Computed values

PBEsol on r2SCAN geometries run on bare monoclinic HfO2(-111) slab, one impact of a neutral 5 eV O atom, incident along the normal, aimed at a point 0.1 Å from the highest Hf atom, on a line that passes 1.69 Å from O at the top and 0.10 Å from Hf 0.9 Å below the top, slab at 0 K, at the moment of the greatest force on the projectile (remark: not checked against measurements; one trajectory, not a mean) finished: potential energy V (zero for the slab at rest with the projectile far away) = 3.09 eV
r2SCAN run on a-InGaZnO4 model prepared by cooling at 270 K/ps, In atom (bonded to 5 O and 1 H; to 5 O without the defect; 2.24 Å from the defect) at interstitial H (charge -1; as H on metal; nearest metals Ga at 1.6 Å, Ga at 2.2 Å, In at 2.2 Å, Ga at 2.8 Å and Zn at 3.0 Å) (remark: such values missed their lab check, which had only other elements; a learned potential made the glass; usually not the lowest form at this charge) finished: quadrupole coupling constant C_Q of ¹¹⁵In = -233 MHz, EFG asymmetry parameter η = 0.79
r2SCAN+rVV10 run on a free-standing (001) film of 6 cation layers cut from α-PbO2-type (Pbcn) GeO2, indexed on a 4.3 × 5.3 × 4.8 Å cell, bare (remark: not checked against measurements) finished: surface energy σ (mean of both faces) = 1.9 J/m2, ΔE vs. bulk rutile (P42/mnm) = 545.9 meV per cation, bulk energy of the corresponding polymorph with respect to rutile (P42/mnm) = 99.7 meV per cation, absolute vacuum-level difference between the two surfaces = 0.00 eV
ωB97M-V//ωB97X-D3(BJ) run on dissociative attachment process e + HfF3 → F⁻ + HfF2 in the gas phase (remark: not checked against measurements; the spin-orbit correction may lower a closed shell slightly too much) finished: E_th (thermochemical, 0 K) = 3.24 eV
optB88-vdW//rev-vdW-DF2 run on surface reaction CH2CHCH2_ads → CH2CHCH_ads + H_ads on IrAl(110), Al/Ir termination (remark: the same calculation in rev-vdW-DF2 missed its lab check) finished: barrier height from the adsorbed reactant to the transition state = 0.94 eV
ωB97M-V//r2SCAN+rVV10 run on ZrCl4 adsorbed on hydroxylated wurtzite ZnO(10-10), with 3.0 terminal OH, 3.0 bridging OH and 3.0 H2O per nm², coverage 0.75 per nm², intact (remark: not checked against measurements; a bond of the surface opens) finished: E_ad (negative values indicate attraction to the surface) = -2.54 eV
scalar-relativistic Hartree-Fock run on neutral H atom interacting with a neutral Br atom in vacuum, lowest state found, impact parameter b = 0, vs. E_cm (remark: not checked against measurements) finished: distance of closest approach r_0 at E = 1 eV = 1.036 Å, distance of closest approach r_0 at E = 3 eV = 0.977 Å, distance of closest approach r_0 at E = 10 eV = 0.853 Å, distance of closest approach r_0 at E = 30 eV = 0.687 Å, distance of closest approach r_0 at E = 100 eV = 0.4711 Å, distance of closest approach r_0 at E = 300 eV = 0.2984 Å
r2SCAN+rVV10 run on free-standing (110) slab of tetragonal (P42/nmc) ZrO2 with 6 cation layers, indexed with a = 3.6 Å, b = 3.6 Å, c = 5.2 Å, coverage of 2 HF per 26 Å² on each surface (remark: not checked against measurements; sensitive to the arrangement of H; the k-mesh can miss a band edge) finished: ionisation potential averaged over the two faces = 7.53 eV, electron affinity χ (two-surface average) = 2.79 eV, calculated VBM–CBM gap (counting any surface states) = 4.7 eV